InGa7AsP7 in Pmm2, short dopant–dopant distance by GW (G0W0@r²SCAN) => calculated widest DOS gap near the Fermi level EF 2.099 eV, calculated energy of the lowest unoccupied state relative to the highest occupied state 2.099 eV